Calculated properties

LAK + Boltzmann transport with a constant mean free path run on Au3In [Pmmn], r2SCAN structure, axes a < c < b (remark: the same calculation in r2SCAN missed its lab check; the mean Hall coefficient's sign depends on the scattering that is assumed) finished: ordinary low-field Hall coefficient R_H for B ∥ a at 295 K (negative for electrons) = -0.476 ×10⁻¹⁰ m³/C, ordinary Hall effect (OHE) coefficient in a weak b-axis magnetic field at 295 K (negative for electrons) = 0.739 ×10⁻¹⁰ m³/C, low-field ordinary Hall coeff. (295 K, B ∥ c, n-type negative) = 0.337 ×10⁻¹⁰ m³/C, ordinary ⟨R_H⟩ (295 K, B → 0, orientation average) = 0.200 ×10⁻¹⁰ m³/C
PBE0-D4//rev-vdW-DF2 run on gaseous Cu2(C7H12N3)2 in the saturated vapor over solid Cu2(C7H12N3)2 (C7H12N3 has SMILES C1CN=C2[N-]CCCN2C1), molecular crystal, space group P21/c, 2 formula units per primitive cell (remark: the same calculation in rev-vdW-DF2 missed its lab check on differences between like compounds; melting and decomposition are ignored; this method overstates metal-organics' vapor pressures, on average over tenfold; a very soft mode may overstate the entropy and pressure) finished: mole fraction at the temperature giving a vapor pressure of 1 Torr = 1
B2GP-PLYP-D3(BJ)//ωB97X-D3(BJ) run on gas-phase dissociative ionization e⁻ + BMe2(OSiH3) → BMe2 + SiH3O⁺ (rearranged) + 2 e⁻ (remark: not checked against measurements) finished: reaction threshold energy from thermochemistry at 0 K = 12.54 eV
harmonic transition-state theory on rev-vdW-DF2 run on elementary step HCl* → Cl* + H* on O/Mo(110) (O precoverage 10.7 nm⁻²), 1.12 nm² cell (remark: this method missed its lab check on clean surfaces' barriers; the layer has a lower arrangement that the search missed; any barrier to entering the layer is left out; the saddle is mainly another motion than the bond's breaking) finished: log₁₀ of the reaction probability per gas-surface collision at 300 °C, without blocking by the layer = -0.3
RPBE run on fcc Ir Σ11 (113)[1-10] symmetric tilt grain boundary containing B solute, one solute atom per 0.86 nm² (remark: the same calculation in r2SCAN missed its lab check) finished: segregation energy at the most stable site, relative to an interstitial site in bulk Ir (negative = favorable segregation) = -1.04 eV
PBE0-D3(BJ)/SMD//B3LYP-D4 run on aqueous cleavage of the Si-O bond of SiF3-OSO2OH (a cluster model of SiO2 in sulfuric acid) by HF, 3 further explicit waters, etchant at 1 mol/L, associative path (remark: this method missed its lab check) finished: activation free energy at 25 °C (largest rise from the reactants or any earlier minimum) = 22.9 kJ mol⁻¹, log10 of the per-bond transition state theory rate in s⁻¹ at 25 °C in 1 M etchant = 8.8
rev-vdW-DF2//r2SCAN+rVV10 run on clean In2O3(111), bixbyite (D5_3) structure, reaction InCl3(PEt3)2* + 3 H* (on O) → In vacancy holding 3 H + InCl3(PEt3)2(g) at a top In atom (originally bonded to 5 O), 1.78 nm² cell (remark: not checked against measurements; a state may be metastable) finished: desorption energy of the volatile etch product = 2.30 eV
B3LYP-D4/C-PCM with 12 explicit outer waters run on [Al(C4H2O4)(H2O)4]⁺(aq), octahedral, singlet, ligand bound by 2 carboxyl O; ligand, in any protonation state: maleate finished: mean aluminum–carboxyl oxygen bond length = 1.851 Å, mean aluminum–oxygen distance for inner-sphere water ligands = 1.923 Å, number of H-bonds donated to outer-shell waters = 8, number of H-bonds accepted from outer-shell waters = 3
LAK on r2SCAN geometries run on a-InGaZnO4 at a low density of 4.75 g/cm³, In atom (neighbours O at 2.01, 2.07, 2.14, 2.16 and 2.36 Å; nearest metal Ga at 3.29 Å; 4.99 Å from the defect) at an O vacancy (charge +1; the missing O was bonded to 1 In and 2 Ga; nearest metals Ga at 1.9 Å, In at 2.2 Å, Ga at 2.6 Å, Zn at 3.2 Å and Zn at 3.3 Å) (remark: a learned potential made the glass; this form is never the stable one in HSE06) finished: s-channel spin population in the atom's projector augmented-wave sphere = 0.005 electrons, p-projected spin density integrated over the atomic PAW sphere = 0.003 electrons, local d spin magnetization in the PAW sphere = 0.001 electrons
DFT-LDA run on a (001) superlattice of rutile TiO2 and ZrO2, 1 and 3 cation planes in turn, stress-free, space group Cmmm, the ideal rutile cell's axes a ≤ b, single domain at 0 K and fixed strain (remark: the same calculation in r2SCAN+rVV10 missed its lab check; undoped rutile TiO2 comes out much too soft) finished: finite-field dielectric constant along the stacking direction between ±1 MV/cm = 67.7, change in cross-plane polarization from 0 to 1 MV/cm = 5.90 μC cm⁻², stored energy density at an out-of-plane field of 1 MV/cm = 2.88 J/cm³
HSE06 hybrid DFT run on zinc blende InP [F-43m], Be dopant on an In site (Be(In)), charge -1 finished: nearest-neighbor Be–P distance (4 P atoms) = 2.27 Å, Be–P stretching force constant for the 4 nearest P neighbors = 2.7 eV/Å²
r2SCAN+rVV10 run on monolayer H-MoTe2 on a polar monolayer of CuInP2S6, √3×√3 on 1×1 cells, rotated by 30°, the polar layer strained to fit, the polar layer's dipole away from H-MoTe2, which lies on its side without the Cu (remark: not checked against measurements) finished: valence band edge of H-MoTe2 relative to the vacuum below the polar layer = -4.611 eV, conduction band offset (H-MoTe2's edge minus the polar layer's) = 0.578 eV, conduction band edge of H-MoTe2 relative to the vacuum below the polar layer = -3.419 eV
ωB97M-V/C-PCM//B3LYP-D4 run on Ge cluster model GeH2(OH)-GeH3 undergoing Ge-Ge oxidation by HO2⁻ in water, 3 further explicit waters, etchant at 1 mol/L, one-step oxidation (remark: this method missed its lab check; ωB97M-V's barriers for Ge and SiGe are far above those from measured etch rates) finished: activation free energy at 25 °C (largest rise from the reactants or any earlier minimum) = 69.1 kJ mol⁻¹, log10 of the per-bond transition state theory rate in s⁻¹ at 25 °C in 1 M etchant = 0.7
harmonic transition-state theory on r2SCAN+rVV10//rev-vdW-DF2 run on CHCC(a) → CH(a) + C2(a) on the nickel (111) surface (remark: the same calculation in rev-vdW-DF2 missed its lab check on barriers) finished: log10 of the rate constant of the forward reaction in s⁻¹ at 200 °C = 0.6, log10 of the rate constant of the forward reaction in s⁻¹ at 300 °C = 2.8, log10 of the rate constant of the forward reaction in s⁻¹ at 400 °C = 4.3, 300 °C reverse rate constant per site at unit coverages, log10(k/s⁻¹) = 4.3
HSE06 hybrid DFT run on HfZrO4 [P21], C dopant on a Hf site (C(Hf)), an ordered alloy (remark: the carriers may be the host's own; a charge may not be stable; a further charge may be stable) finished: highest stable charge state = 4 e
r2SCAN ΔSCF on r2SCAN+rVV10 geometries run on clean RuAl(110) slab, surface Al atom (bonded to 6 Ru and 3 Al, and to 2 Si of the adsorbate; level with the adsorbate-free surface's top heavy atom) beside reacted trisilylamine (split into H4NSi3 (on Al and Ru) and 5 × H (on Ru)), coverage 1.00 per nm² (remark: its lab check passed, but had no case like this; other products may be lower) finished: E_B(Al 2p3/2) − E_B(substrate Al 2p3/2) = 0.58 eV, Al 2p3/2 core-level shift excluding final-state screening, relative to the same line of the substrate = 0.59 eV, final-state contribution to the Al 2p3/2 core-level shift relative to the substrate peak = -0.01 eV